Computed values

Calculations on Ga2Al2Sb3As [Pmm2] with PBEsol (remark: without LO-TO splitting) yield a highest phonon wavenumber at q = 0 (without LO–TO splitting) of 341 cm-1.

Calculations on Mg3Y6Al2In [Immm] (+4.5% shear strain between [010] and [001]) with r²SCAN yield a mean density of states in a window of roughly ±0.4 eV centred on E$_F$ of 0.580 states/eV per atom, a strain energy per atom of 9.982 meV atom⁻¹ and a τ of 2.777 GPa.

With PBEsol+SOC, we obtain for NaTbO2 [I41/amd] (-0.5% biaxial strain in the (001) plane) a net magnetic moment μ of 1.48 Bohr magnetons per atom.

With PBEsol, we obtain for Ca2 O8 Sn3 [No. 12] (+2% uniaxial strain along [010]) a volume of 13.9 Å³ per atom.

Calculations on Ni1 Si1 Sr1 [No. 129] with HSE06 yield a volume of 23.8 Å³ per atom.

Calculations on Al1 Cu1 Hf1 [No. 71] with vdW-DF2 yield a mean density of states in a window of roughly ±0.2 eV centred on E$_F$ of 0.728 states/eV per atom.

With r²SCAN, we obtain for O5 P1 Ta1 [No. 129] (at 10 GPa) a relative volume change of -5.496 %.

Calculations on Cd3 S2 Te4 Zn3 [No. 156] with CAM-B3LYP yield a calculated minimum direct band gap of 3.385 eV, a G$_{Hill}$ of 20.66 GPa, an isotropic Young's modulus in the Voigt–Reuss–Hill (VRH) scheme of 54.46 GPa, a C11 of 74.67 GPa, a C12 of 38.26 GPa and a C13 of 30.71 GPa.

Calculations on Pb4 Sn1 Te5 [No. 166] (-1% biaxial strain in the (0001) plane) with GFN1-xTB (tight binding) (remark: without LO-TO splitting) yield a highest phonon wavenumber at q = 0 (without LO–TO splitting) of 195 cm-1.

Calculations on Gd1 Ru2 [No. 227] with PBEsol+SOC (remark: not the ground state) yield a mean density of states in a window of roughly ±0.2 eV centred on E$_F$ of 1.198 states/eV per atom, a largest on-site spin moment of 6.749 μ_B and a maximum absolute local orbital moment of 0.031 μ_B.

With DD-r2SCANH, we obtain for HfSnO4 [P21/m] a calculated bandgap energy of 5.20 eV.

With SevenNet-0 (machine-learned potential), we obtain for S4 Sn1 Th1 Tl2 [No. 10] a volume of 28.5 Å³ per atom.

Calculations on δ-Pd$_2$Al$_3$ (+2% biaxial strain in the (11-20) plane, other dimensions held) with PBEsol yield a frequency of the lowest Γ-point optical mode (negative values denote imaginary frequencies) of 132.1 cm-1.

With PBEsol, we obtain for Ge2 Pb3 Si4 Sn3 [No. 8] a calculated bandgap energy of 0.00 eV.

With LDA, we obtain for Au1 Ba1 Ge1 [No. 187] a (ρλ)_ab of 12.16 10⁻¹⁶ Ω m² and a product of resistivity and electron mean free path along the c direction of 36.69 10⁻¹⁶ Ω m².

With rMS-RPBEl, we obtain for Al3 Au1 Rh2 Zr3 [No. 189] (remark: doubtful: the average over energy may be far from the value at the Fermi level itself, and can even change the other way) a mean density of states in a window of roughly ±0.2 eV centred on E$_F$ of 0.380 states/eV per atom.